Simulation summary

KTl2TaSe4 (I-42m) by DFT-PBEsol -> lowest optical phonon at the zone centre (negative if imaginary) 25.92 cm⁻¹
TaSr₆O₈ (Fm3̄m, cubic) by SevenNet-l3i5 (machine-learned potential) -> lowest optical phonon at the zone centre (negative if imaginary) 59.10 cm⁻¹